First-principles data

At the BLYP level, indium at the lead position (next to 6 Se) in ordered PbS0.4Se0.6 (space group C2/m, monoclinic) (substitution level 1/15) (remark: doubtful) shows a net spin magnetisation per cell of 0.324 μB and a highest spin magnetic moment among all atomic sites of 0.080 μB.